Simulation summary

| formula | space group | system | theory | remark | result |
|---|---|---|---|---|---|
| GeSiO4 | Fmmm | pressurized to 16 GPa | GGA-PBEsol | - | hole effective mass (harmonic mean over directions) 1.709 m₀ |
| elpasolite Rb2KInF6 | - | (001) plane strained biaxially by +1.2% | r²SCAN | - | hole effective mass (harmonic mean over directions) 2.336 m₀; ΔE vs. the undeformed cell 0.995 meV per atom; mean in-plane normal stress in the tension-positive convention 1.092 GPa |
| H2SeO3 | P1 | - | GLLB-SC | doubtful | hole effective mass (harmonic mean over directions) 3.231 m₀ |
| SnSiO4 | F222 | (001) plane strained biaxially by -3% | PBE+D3(BJ) | doubtful | hole effective mass (harmonic mean over directions) 2.042 m₀ |
| MgZnO2 | Pmn21 | +1% uniaxial strain along [010] | GGA-PBE | doubtful | hole effective mass (harmonic mean over directions) 0.929 m₀ |
| TiGeSi2N4O2 | P1 | +2% uniaxial strain along [010], other dimensions held | GGA-PBE | - | hole effective mass (harmonic mean over directions) 2.340 m₀; ΔE vs. the undeformed cell 3.169 meV per atom; uniaxial tensile stress (negative in compression) 3.978 GPa |
| SnMgO2 | P21/m | - | PW91 | - | hole effective mass (harmonic mean over directions) 1.189 m₀ |
| B3P2As | I-4m2 | -1% uniaxial strain parallel to [100] | GGA-PBEsol | - | hole effective mass (harmonic mean over directions) 0.259 m₀; ΔE vs. the undeformed cell 1.422 meV per atom; uniaxial tensile stress (negative in compression) -3.662 GPa |
| h-BN | P63/mmc | +2% uniaxial strain along [11-20] | GFN1-xTB (tight binding) | doubtful | hole effective mass (harmonic mean over directions) 1.270 m₀ |
| Sn2GeSi3N8 | Pm | (001) plane strained biaxially by +0.5% | GGA-PBEsol | doubtful | hole effective mass (harmonic mean over directions) 1.541 m₀ |
| LaYTa2O8 | P2 | - | r²SCAN | - | hole effective mass (harmonic mean over directions) 2.101 m₀ |
| CdPO3 | R3 | +2.4% uniaxial strain parallel to [0001] | GGA-PBE | doubtful | hole effective mass (harmonic mean over directions) 5.629 m₀ |
| Hg2ZnTe3 | C2 | - | PW91 | doubtful: the gap is so narrow that the bands may be inverted | hole effective mass (harmonic mean over directions) 0.431 m₀ |
| Pb7SeTe6 | C2/m | - | r²SCAN | doubtful | hole effective mass (harmonic mean over directions) 0.115 m₀ |
| SnC3O8 | C2 | - | GGA-PBEsol | doubtful | hole effective mass (harmonic mean over directions) 3.567 m₀ |
| TaVSe5 | Pmn21 | - | GGA-PBE | doubtful | hole effective mass (harmonic mean over directions) 0.743 m₀ |
| Li3Ag2F5 | Immm | (001) plane strained biaxially by -0.8% | GGA-PBEsol | - | hole effective mass (harmonic mean over directions) 2.057 m₀; ΔE vs. the undeformed cell 0.449 meV per atom; mean in-plane normal stress in the tension-positive convention -0.856 GPa |
| LiBeAs | P4/nmm | -1% uniaxial strain parallel to [100] | GLLB-SC | - | hole effective mass (harmonic mean over directions) 0.316 m₀ |
| AlNbO4 | P21/c | - | GGA-PBEsol | - | hole effective mass (harmonic mean over directions) 1.591 m₀; shear modulus (VRH average) 92.21 GPa; VRH Young's modulus 246.7 GPa; Poisson's ratio from the Hill-averaged bulk and shear moduli 0.338; polycrystalline longitudinal elastic wave velocity v_l 8.337 km s⁻¹ |
| Y3AlO6 | R3 | - | GGA-PBE | doubtful | hole effective mass (harmonic mean over directions) 2.250 m₀ |
| ZnSiN2 | P3m1 | - | GGA-PBEsol | - | hole effective mass (harmonic mean over directions) 0.617 m₀ |
| K2SeBr6 | Fm-3m | uniaxial strain ∥ [111]: +2%, transverse dimensions constant | GLLB-SC | doubtful | hole effective mass (harmonic mean over directions) 1.972 m₀ |
| SrCaHfSnO6 | F-43m | - | r²SCAN | doubtful | hole effective mass (harmonic mean over directions) 1.200 m₀ |
| ScGaAlN3 | I4mm | -3% biaxial strain in the (001) plane | LDA | - | hole effective mass (harmonic mean over directions) 0.248 m₀; ΔE vs. the undeformed cell 23.26 meV per atom; mean in-plane normal stress in the tension-positive convention -13.74 GPa |